Calculated properties

## intermetallic Ag3In in I4/mmm, (100) facet, 8.3 Å thick layer
optB88-vdW results
remark: doubtful
density of states within about 0.2 eV of the Fermi level: 0.310 states/eV per atom

## TaB2 (tantalum boride) in I41/amd, (100) facet, 7.9 Å thick layer
HSE06 results
density of states within about 0.2 eV of the Fermi level: 0.207 states/eV per atom

## intermetallic Lu2Au2In in P4/mbm, (100) facet, 11.6 Å thick layer
r2SCAN+SOC results
density of states within about 0.2 eV of the Fermi level: 0.734 states/eV per atom

## Au2Bi3 in P63/mmc
rMGGAC results
remark: doubtful
density of states within about 0.2 eV of the Fermi level: 0.453 states/eV per atom

## Ca6AuSb2 in P-62m
HSE06 results
remark: doubtful: the k-mesh, or the interpolation on it, may be too coarse
density of states within about 0.2 eV of the Fermi level: 0.165 states/eV per atom

## La4YSe5 (lanthanum yttrium selenide) in I4/m
r2SCAN+SOC results
density of states within about 0.2 eV of the Fermi level: 0.549 states/eV per atom

## HfPdCuSi2 (hafnium palladium copper silicide) in I-4m2
PBEsol results
density of states within about 0.2 eV of the Fermi level: 0.266 states/eV per atom
shear modulus (Hill average): 69.65 GPa
Young's modulus (Hill average): 184.3 GPa
elastic constant C11: 223.1 GPa
elastic constant C12: 141.0 GPa
elastic constant C13: 141.2 GPa

## intermetallic Ta2Cr in I4/mmm
r²SCAN results
density of states within about 0.2 eV of the Fermi level: 1.118 states/eV per atom
mean Fermi velocity: 3.806 10⁵ m/s

## La2Y2Ge2O in I4/mmm
r2SCAN+D3(BJ)-ATM results
density of states within about 0.2 eV of the Fermi level: 0.954 states/eV per atom

## intermetallic MgWRh2 in P4/mmm, (110) facet, 8.1 Å thick layer
HSE06 results
density of states within about 0.2 eV of the Fermi level: 0.508 states/eV per atom

## SrMg2InGe (strontium magnesium indium germanide) in I4mm
HSE06 results
density of states within about 0.2 eV of the Fermi level: 0.220 states/eV per atom

## intermetallic La4RuIr in Cmmm
HSE06 results
density of states within about 0.2 eV of the Fermi level: 0.520 states/eV per atom

## intermetallic VNi5 in C2/m, (110) facet, 9.4 Å thick layer
r²SCAN results
density of states within about 0.2 eV of the Fermi level: 1.004 states/eV per atom

## Zr2Ti2BiSb (zirconium titanium bismuth antimonide) in I4mm, (100) facet, 6.0 Å thick layer
LDA results
density of states within about 0.2 eV of the Fermi level: 1.533 states/eV per atom

## intermetallic CoNi2Cu2 in P-3m1
vdW-DF-cx results
density of states within about 0.2 eV of the Fermi level: 0.967 states/eV per atom
spin polarisation near the Fermi level: -63.89 %
largest spin moment on one atom: 1.656 μB

## Fe9Ge (iron germanide) in C2/m, (010) facet, 7.9 Å thick layer
r²SCAN results
density of states within about 0.2 eV of the Fermi level: 0.679 states/eV per atom
spin polarisation near the Fermi level: -45.03 %
largest spin moment on one atom: 2.995 μB

## intermetallic Tb2Ni2Sn in P4/mbm
r²SCAN results
density of states within about 0.2 eV of the Fermi level: 2.238 states/eV per atom
spin polarisation near the Fermi level: -68.23 %
largest spin moment on one atom: 6.049 μB

## HfIn2, (010) film, about 14 Å thick, with Sn for the outermost In
r²SCAN results
density of states within about 0.2 eV of the Fermi level: 0.427 states/eV per atom

## intermetallic Mg6Ir2Ag in P-3m1
TASK results
density of states within about 0.2 eV of the Fermi level: 0.368 states/eV per atom

## EuIrSn2 in Cmcm
r²SCAN results
density of states within about 0.2 eV of the Fermi level: 1.011 states/eV per atom
spin polarisation near the Fermi level: 63.95 %
largest spin moment on one atom: 6.831 μB

## La3Ag2Zn in P4/mmm, (101) surface, 10.6 Å film
PBEsol results
remark: doubtful
density of states within about 0.2 eV of the Fermi level: 1.137 states/eV per atom

## HfTi2N2 (hafnium titanium nitride) in Immm, (100) facet, 4.6 Å thick layer
r²SCAN results
density of states within about 0.2 eV of the Fermi level: 0.730 states/eV per atom

## intermetallic VCu2 in P6/mmm, (10-10) facet, 14.3 Å thick layer
rev-vdW-DF2 results
density of states within about 0.2 eV of the Fermi level: 0.815 states/eV per atom

## intermetallic LaIrNi2 in R3m, (11-20) facet, 6.3 Å thick layer
HISS+SOC results
density of states within about 0.2 eV of the Fermi level: 0.460 states/eV per atom

## intermetallic Ti2Al5 in C2/m, (100) facet, 5.7 Å thick layer
PBEsol results
density of states within about 0.2 eV of the Fermi level: 1.142 states/eV per atom

## intermetallic Zr6PtPd in I4/mmm
PBEsol results
density of states within about 0.2 eV of the Fermi level: 0.761 states/eV per atom
shear modulus (Hill average): 49.70 GPa
Young's modulus (Hill average): 131.6 GPa
elastic constant C11: 190.6 GPa
elastic constant C12: 100.4 GPa
elastic constant C13: 104.7 GPa

## intermetallic Ta3W2Mo in P3m1, (11-20) facet, 6.8 Å thick layer
r2SCAN+SOC results
remark: doubtful
density of states within about 0.2 eV of the Fermi level: 0.934 states/eV per atom

## intermetallic TaCo4Ga3 in I4/mmm, (100) facet, 10.2 Å thick layer
PBEsol results
density of states within about 0.2 eV of the Fermi level: 0.631 states/eV per atom
spin polarisation near the Fermi level: 13.22 %
largest spin moment on one atom: 0.264 μB

## RhNiP in P4/nmm
BEEF-vdW results
density of states within about 0.2 eV of the Fermi level: 0.148 states/eV per atom

## intermetallic RhPdZnGa in P4mm
TASK results
density of states within about 0.2 eV of the Fermi level: 0.301 states/eV per atom
mean Fermi velocity: 6.458 10⁵ m/s

## intermetallic TaMnPt2 in I4/mmm, (100) facet, 5.8 Å thick layer
r²SCAN results
density of states within about 0.2 eV of the Fermi level: 0.690 states/eV per atom
spin polarisation near the Fermi level: 1.32 %
largest spin moment on one atom: 4.232 μB

## intermetallic RuCo2Ni in R3m, (11-20) facet, 3.8 Å thick layer
PBEsol results
density of states within about 0.2 eV of the Fermi level: 1.566 states/eV per atom
spin polarisation near the Fermi level: -44.90 %
largest spin moment on one atom: 1.922 μB